First-principles data

Au on the Sn site (Au(Sn)) in paolovite (Pd2Sn) (1 in 8) was studied in r²SCAN, where its density of states within about 0.4 eV of the Fermi level equals 0.310 states/eV per atom.